Simulation summary

Calculations on *OCHCH$_{2}$CO → *CHCH$_{2}$CO + *O over Ir(100) with r²SCAN+rVV10//rev-vdW-DF2 (remark: the same calculation in rev-vdW-DF2 missed its lab check) yield an activation energy from the adsorbed reactant of 0.60 eV.
Calculations on a single Na atom adsorbed on Pt(100) with transition-state theory on RPBE with r²SCAN+rVV10's prefactor (remark: the same calculation in r2SCAN+rVV10 missed its lab check on barriers; only a scale, as the barrier is under 3 kT) yield a site-to-site jump frequency per path along the easiest direction at 400 °C of 1.4e+11 s⁻¹.
With r²SCAN+rVV10, we obtain for an antiparallel bilayer of GaSe-type AlS in AbbA AccA stacking (sites lettered from the bottom, anions in capitals) (remark: not checked against measurements) an energy relative to AbbA BaaB stacking of 56.43 meV per unit cell and a perpendicular distance between facing atomic planes of neighbouring layers of 3.838 Å.
Calculations on aqueous Al-As scission with HF as the etching species (Al(OH)$_{2}$(H$_{2}$O)-AsH$_{2}$ cluster for AlAs) (3 additional explicit water molecules, 1 M etchant, pathway in which the metal first binds the incoming group) with ωB97M-V/C-PCM//B3LYP-D4 (remark: this method missed its lab check; includes the metal's uptake of water; the metal may hold too few waters) yield a relative Gibbs energy of the post-reaction complex (25 °C, separated reactants as zero) of -116.2 kJ mol⁻¹.
With binary-encounter-Bethe (BEB) theory on G0W0 levels//ωB97X-D3(BJ), we obtain for gaseous GeFBr3 (name: tribromofluorogermane) (remark: not checked against measurements) a 100 eV total electron ionisation (EI) cross-section of 15.0 Å², a 200 eV total electron ionisation (EI) cross-section of 11.5 Å², a 500 eV total electron ionisation (EI) cross-section of 6.64 Å² and a 1000 eV total electron ionisation (EI) cross-section of 3.99 Å².
Calculations on an O atom (neighbours In at 2.04 Å (which has 5 O), In at 2.16 Å (5 O), In at 2.17 Å (5 O)) in amorphous indium zinc oxide with an atomic In:Zn ratio of 2:1 (pristine, quenched model 7, 1 eV broadening, energies calibrated against the measured ZnO peak) with r²SCAN with a full core hole (remark: not checked against measurements; a learned potential made the glass) yield a X-ray absorption cross-section σ at O K-edge peak 1 of 3 of 1.13 Mb, a peak absorption cross section at the oxygen K edge (2nd peak out of 3) of 0.94 Mb and a σ$_{abs}$ at the 3rd of 3 O K-edge peaks of 0.39 Mb.
Calculations on the reaction TiCl4(g) + 3 SiH3CH3(g) → TiSi(s) + 2 SiCl2(g) + 3 H2(g) + 3 CH4(g) with ωB97M-V with measured sublimation enthalpies and rev-vdW-DF2's formation energy of the solid (remark: this method missed its lab check) yield a 298 K reaction enthalpy of 1.12 eV.
With ωB97M-V//r²SCAN+rVV10, we obtain for the reaction O-H* + Ti(OiPr)4 → O-Ti(OiPr)3* + iPrOH (first ligand exchange) on hydroxylated monoclinic HfO2(-111), with 2.3 terminal OH, 2.3 bridging OH and 2.3 H2O per nm² (1.31 nm² cell) (remark: r2SCAN+rVV10 missed its lab check on barriers; a higher saddle may lie on the way) an activation energy with respect to the adsorbed reactant of 0.76 eV, a transition-state energy relative to the separated reactants of -1.67 eV and a reverse barrier height with respect to the products in their adsorbed state of 0.36 eV.
Calculations on an O atom (neighbours Ga at 1.82 Å (which has 3 O), Zn at 1.92 Å (4 O), Zn at 1.96 Å (4 O); 3.38 Å from the defect) at an O vacancy holding one H (charge 0; as H on metal; the missing O was bonded to 1 Ga and 2 Zn; nearest metals Zn at 1.7 Å, Ga at 1.9 Å, Zn at 2.3 Å, Zn at 3.2 Å and Zn at 3.4 Å) in amorphous gallium zinc oxide with an atomic Ga:Zn ratio of 1:2 with r2SCAN (remark: a learned potential made the glass; it may ionize in a larger cell; this form is never the stable one in HSE06) yield a s-like net spin within the atom's PAW radius of 0.006 electrons and a p-orbital spin population in the atom's PAW sphere of 0.063 electrons.
With r²SCAN+rVV10//rev-vdW-DF2, we obtain for the reaction Si$_{3}$H$_{8}$* + Br* → SiH$_{3}$SiH$_{2}$SiH$_{2}$* + HBr* on Sc/Si-terminated ScSi(010) (axes c < a < b) (remark: the same calculation in rev-vdW-DF2 missed its lab check; no saddle, and the path may rise further) a proposed-path barrier height with the reactants adsorbed far apart as the zero of energy of 3.18 eV.
Calculations on Mo on In's site next to interstitial F in bixbyite In2O3 (space group Ia-3) (charge 0, spin 1, on the In site with 6 O at a mean 2.19 Å, about C1 symmetry) with DD-PBE0 on HSE06 geometries yield a spin population summed over all F atoms of 0.03 electrons, a spin population summed over all In atoms of 0.06 electrons, a spin population summed over all Mo atoms of 1.65 electrons and a spin population summed over all O atoms of 0.27 electrons.
Calculations on Ca-doped wurtzite ZnS with Ca on 33.3% of cation sites (fully relaxed, single Zn$_{32}$Ca$_{16}$S$_{48}$ SQS, single domain) with PBEsol (remark: not checked against measurements) yield a piezoelectric constant e$_{33}$ of 0.99 C m⁻², a piezoelectric constant e$_{31}$ of -0.21 C m⁻², a piezoelectric constant e$_{15}$ of -0.31 C m⁻² and an effective thin-film piezoelectric coefficient e$_{31}$,f of -0.43 C m⁻².